Calculated properties

| compound | case | theory | remark | minimum Si–O bond length [Å] | maximum Si–O bond length [Å] | bond length between surface Si and adsorbate F [Å] |
|---|---|---|---|---|---|---|
| dried amorphous SiO2, with strained, exposed Si and 1.4 free OH per nm² | surface Si atom (bonded to 3 O, and to F of the adsorbate; 1.7 Å below the adsorbate-free surface's top heavy atom) beside reacted NF3 (split into FNO (with O from the slab, with no bond to the surface) and 2 × F (on Si)), coverage 0.69 per nm² | r2SCAN+rVV10 | one small patch, and a learned potential made the glass; the surface is metastable, as it has a lower form; other products may be lower | 1.63 | 1.64 | 1.58 |